DFT results

Task: estimate the r2SCAN-D4//ωB97X-D3(BJ) result for the reaction SiHBr<sub>3</sub>(g) + e⁻ → SiBr<sub>3</sub>⁻(g) + H(g) (remark: not checked against measurements).
Answer: thermochemical threshold at 0 K 0.61 eV

Q: What does r2SCAN-D4//ωB97X-D3(BJ) give for the gas-phase electron-impact dissociative ionization e + YH<sub>2</sub>(OH) → YH<sub>2</sub>⁺ + OH + 2e (remark: not checked against measurements)?
A: The thermochemical threshold at 0 K is 11.68 eV.

Task: estimate the r2SCAN-D4//ωB97X-D3(BJ) result for the gas-phase dissociative ionization e⁻ + LuMe2 → LuMe + CH3⁺ + 2 e⁻ (remark: not checked against measurements).
Answer: thermochemical threshold at 0 K 12.47 eV

Q: What does B2GP-PLYP-D3(BJ)//ωB97X-D3(BJ) give for the gas-phase dissociative ionization e⁻ + AlH(nBu) → Al(nBu) + H⁺ + 2 e⁻ (remark: not checked against measurements)?
A: The thermochemical threshold at 0 K is 15.57 eV.

Q: What does PBE0-D3(BJ)//ωB97X-D3(BJ) give for the gas-phase electron-impact dissociative ionization e + ZnCl<sub>2</sub>(NH<sub>3</sub>) → ZnCl<sub>2</sub>⁺ + NH<sub>3</sub> + 2e (remark: not checked against measurements)?
A: The thermochemical threshold at 0 K is 12.30 eV.

Task: estimate the B2GP-PLYP-D3(BJ)//ωB97X-D3(BJ) result for the gas-phase dissociative ionization e⁻ + SnMe3(NHMe) → SnMe2(NHMe)⁺ + CH3 + 2 e⁻ (remark: not checked against measurements).
Answer: thermochemical threshold at 0 K 8.78 eV

Q: What does CCSD(T)//ωB97X-D3(BJ) give for the gas-phase dissociative ionization e⁻ + SnMe2(OH)2 → SnMe2(OH)⁺ + OH + 2 e⁻ (remark: not checked against measurements)?
A: The thermochemical threshold at 0 K is 10.79 eV.

Q: What does CCSD(T)//ωB97X-D3(BJ) give for the gas-phase ion-pair formation e⁻ + P2 → P⁺ + P⁻ + e⁻ (parent molecule: diphosphorus) (remark: not checked against measurements)?
A: The thermochemical threshold at 0 K is 14.64 eV.

Task: estimate the ωB97M-V//ωB97X-D3(BJ) result for the gas-phase dissociative ionization e⁻ + Zn(NEt2) → Zn⁺ + NEt2 + 2 e⁻ (remark: not checked against measurements).
Answer: thermochemical threshold at 0 K 9.82 eV

Task: estimate the CCSD(T)//ωB97X-D3(BJ) result for the gas-phase ion-pair dissociation e⁻ + IrH<sub>2</sub> → IrH⁺ + H⁻ + e⁻ (remark: not checked against measurements).
Answer: thermochemical threshold at 0 K 11.12 eV

Q: What does r2SCAN-D4//ωB97X-D3(BJ) give for the gas-phase dissociative electron attachment e⁻ + AlMe2(CH2Ph) → AlMe2 + CH2Ph⁻ (remark: not checked against measurements)?
A: The thermochemical threshold at 0 K is 1.98 eV.

Task: estimate the PBE0-D3(BJ)//ωB97X-D3(BJ) result for the formation of the CO⁺/GaF<sub>3</sub>⁻ ion pair in electron collisions with free GaF<sub>3</sub>(CO) molecules (remark: not checked against measurements).
Answer: thermochemical threshold at 0 K 12.62 eV

Task: estimate the PBE0-D3(BJ)//ωB97X-D3(BJ) result for the gas-phase dissociative ionization e⁻ + GeH2(C2H4) → GeH(C2H4)⁺ + H + 2 e⁻ (remark: not checked against measurements).
Answer: thermochemical threshold at 0 K 9.72 eV

Task: estimate the r2SCAN-D4//ωB97X-D3(BJ) result for the gas-phase dissociative electron attachment e⁻ + TaCl4(NEtMe) → TaCl4 + NEtMe⁻ (remark: not checked against measurements).
Answer: thermochemical threshold at 0 K 2.65 eV

Q: What does B2GP-PLYP-D3(BJ)//ωB97X-D3(BJ) give for the gas-phase dissociative ionization e⁻ + ZrF4(NHMe2) → ZrF4⁺ + HNMe2 + 2 e⁻ (remark: not checked against measurements)?
A: The thermochemical threshold at 0 K is 15.24 eV.

Task: estimate the PBE0-D3(BJ)//ωB97X-D3(BJ) result for the gas-phase dissociative ionization e⁻ + Si(OH)(OEt)2 → Si(OH)(OEt)⁺ + OEt + 2 e⁻ (remark: not checked against measurements; a structure keeps a stray imaginary mode).
Answer: thermochemical threshold at 0 K 11.26 eV

Q: What does B2GP-PLYP-D3(BJ)//ωB97X-D3(BJ) give for the gas-phase electron-impact dissociative ionization e + W(OH)3 → W(OH)2⁺ + OH + 2e (remark: not checked against measurements; a ground state's spin is unsure)?
A: The thermochemical threshold at 0 K is 11.22 eV.

Q: What does CCSD(T)//ωB97X-D3(BJ) give for the gas-phase dissociative electron attachment e⁻ + MgH(NMe2) → Mg(NMe2)⁻ + H (remark: not checked against measurements)?
A: The thermochemical threshold at 0 K is 1.76 eV.

Q: What does CCSD(T)//ωB97X-D3(BJ) give for the gas-phase ion-pair formation e⁻ + TaO(OMe)2 → TaO(OMe)⁺ + OCH3⁻ + e⁻ (remark: not checked against measurements)?
A: The thermochemical threshold at 0 K is 10.76 eV.

Q: What does r2SCAN-D4//ωB97X-D3(BJ) give for the gas-phase dissociative ionization e⁻ + ZnMe(OCH2CF3) → Zn(OCH2CF3)⁺ (rearranged) + CH3 + 2 e⁻ (remark: not checked against measurements)?
A: The thermochemical threshold at 0 K is 11.44 eV.

Task: estimate the B2GP-PLYP-D3(BJ)//ωB97X-D3(BJ) result for the reaction TaO<sub>2</sub>F(g) + e⁻ → TaOF⁻(g) + O(g) (remark: not checked against measurements).
Answer: thermochemical threshold at 0 K 5.28 eV

Task: estimate the PBE0-D3(BJ)//ωB97X-D3(BJ) result for the gas-phase dissociative ionization e⁻ + SiF2(SMe) → SiF2⁺ + SMe + 2 e⁻ (remark: not checked against measurements).
Answer: thermochemical threshold at 0 K 12.41 eV

Q: What does r2SCAN-D4//ωB97X-D3(BJ) give for the gas-phase dissociative electron attachment e⁻ + SiH3(NsBu2) → SiH3⁻ + NsBu2 (remark: not checked against measurements)?
A: The thermochemical threshold at 0 K is 2.04 eV.

Task: estimate the ωB97M-V//ωB97X-D3(BJ) result for the gas-phase ion-pair formation e⁻ + Ta(NtBu)(NMe2)3 → Ta(NMe2)3⁺ + NtBu⁻ + e⁻ (remark: not checked against measurements).
Answer: thermochemical threshold at 0 K 10.85 eV

Q: What does r2SCAN-D4//ωB97X-D3(BJ) give for the gas-phase dissociative ionization e⁻ + IrO3 → IrO2⁺ + O + 2 e⁻ (remark: not checked against measurements; the double hybrid and the other functionals disagree)?
A: The thermochemical threshold at 0 K is 15.45 eV.

Task: estimate the PBE0-D3(BJ)//ωB97X-D3(BJ) result for the gas-phase ion-pair formation e⁻ + 2-C5F8 → C2F5⁺ + CF3CC⁻ + e⁻ (parent molecule: octafluoro-2-pentyne) (remark: not checked against measurements).
Answer: thermochemical threshold at 0 K 10.50 eV

Task: estimate the ωB97M-V//ωB97X-D3(BJ) result for the gas-phase dissociative ionization e⁻ + GeH2MeCl → GeH2Me⁺ + Cl + 2 e⁻ (remark: not checked against measurements).
Answer: thermochemical threshold at 0 K 11.49 eV

Q: What does B2GP-PLYP-D3(BJ)//ωB97X-D3(BJ) give for the gas-phase dissociative electron attachment e⁻ + IrCp(C2H4) → IrCp⁻ + C2H4 (remark: not checked against measurements)?
A: The thermochemical threshold at 0 K is 1.99 eV.

Q: What does PBE0-D3(BJ)//ωB97X-D3(BJ) give for the gas-phase dissociative electron attachment e⁻ + ZrF → Zr⁻ + F (remark: not checked against measurements; a ground state's spin is unsure; an atom's spin-orbit lowering may be too small)?
A: The thermochemical threshold at 0 K is 5.67 eV.

Q: What does B2GP-PLYP-D3(BJ)//ωB97X-D3(BJ) give for the gas-phase dissociative electron attachment e⁻ + AlH2(NHMe) → AlH2⁻ + NHMe (remark: not checked against measurements)?
A: The thermochemical threshold at 0 K is 3.40 eV.

Q: What does CCSD(T)//ωB97X-D3(BJ) give for the gas-phase dissociative ionization e⁻ + MeNO2 → CH2NO2⁺ (rearranged) + H + 2 e⁻ (parent molecule: nitromethane)?
A: The thermochemical threshold at 0 K is 13.50 eV.

Q: What does r2SCAN-D4//ωB97X-D3(BJ) give for the gas-phase dissociative ionization e⁻ + HfCl3(NHtBu) → HfCl3⁺ + NHtBu + 2 e⁻ (remark: not checked against measurements)?
A: The thermochemical threshold at 0 K is 12.14 eV.